Calculated properties

| crystal | case | method | remark | E_a from the adsorbed state [eV] | transition-state energy relative to the separated reactants [eV] | reverse barrier from the adsorbed products [eV] | E_a,overall incl. desorption (largest energy increase from any state to a later one) [eV] |
|---|---|---|---|---|---|---|---|
| H-covered GaN(0001) with a 2×2 N-adatom reconstruction | reaction GaCl3(g) + H* → GaCl2* + HCl(g) (exchange with a surface group; the molecule's Cl atom bonds to the surface group's H atom, and the rest of the molecule stays on the surface) at a surface N adatom, periodic surface cell, 1.05 nm² | r²SCAN+rVV10 | not checked against measurements; the saddle may be that of another motion | 3.30 | -0.04 | 0.00 | 3.79 |